| formula | symmetry | system | functional | result |
|---|---|---|---|---|
| (001) TaGeSi surface | C2 | 20.0 Å film | GGA-PBE | work function φ 4.4 eV |
| (001) rutile titanium(IV) oxide surface | P4$_{2}$/mnm | 11.7 Å film | DFT-LDA | average nearest-neighbour interatomic distance 1.802 Å; film thickness t from the outermost nuclear positions 10.39 Å; minimum distance between any two atoms 1.762 Å |
| (11$\bar{2}$0) SnSi$_{2}$Ge$_{3}$ surface | P3m1 | 4.1 Å film, hydrogen-capped | GGA-PBEsol | film thickness t between the outermost non-hydrogen atom centers 2.203 Å; d$_{min}$ (non-H atoms only) 2.387 Å |
| ZrWGa$_{6}$ | C2/m | - | r²SCAN | DOS within ~0.4 eV of E$_{F}$ 0.286 states/eV per atom |
| TiBi2AlO6 | R-3 | (11-20) surface, 5.5 Å film | GGA-PBE | CBM depth below vacuum 3.5 eV |
| (110) B2 RuTi surface | Pm$\bar{3}$m | 17.2 Å film | r²SCAN | work function φ 4.5 eV |
| Al6As2PSb3 | Pmm2 | - | PET-OMat-S (machine-learned potential) | bulk modulus B$_{0}$ 58 GPa |
| Si2CO2 | I-4m2 | sheet, 2 layers | PBE+D3(BJ) | ionization energy 7.1 eV |